DFT results

MS2 gives ordered Si0.625Ge0.375 (Cm) (remark: doubtful: it includes the strain energy of another functional's geometry) a ΔE_mix vs. C2/m Si and C2/m Ge of 29.24 meV per atom.